{"formula": "MnNaAsO4", "sg": "I-4, #82", "xc": "DFT (PBEsol)", "remark": "doubtful", "polycrystalline longitudinal sound velocity [km/s]": 4.129, "aggregate shear-wave velocity VS [km/s]": 2.131, "Debye temperature derived from elastic moduli [K]": 284.1, "orientationally averaged effective hole mass (harmonic average) [m_0]": 6.344}
{"formula": "CoCdO2", "sg": "P4/mmm, #123", "xc": "DFT (PBEsol)", "polycrystalline longitudinal sound velocity [km/s]": 5.411, "aggregate shear-wave velocity VS [km/s]": 2.265, "Debye temperature derived from elastic moduli [K]": 339.5}
{"formula": "Zn2CuV", "sg": "P4/mmm, #123", "xc": "N12", "remark": "not the ground state", "polycrystalline longitudinal sound velocity [km/s]": 4.920, "aggregate shear-wave velocity VS [km/s]": 2.671, "Debye temperature derived from elastic moduli [K]": 375.2}
{"formula": "BaSrScFeO6", "sg": "F-43m", "xc": "MACE-MPA-0 (machine-learned potential)", "polycrystalline longitudinal sound velocity [km/s]": 6.160, "aggregate shear-wave velocity VS [km/s]": 3.435, "Debye temperature derived from elastic moduli [K]": 480.9}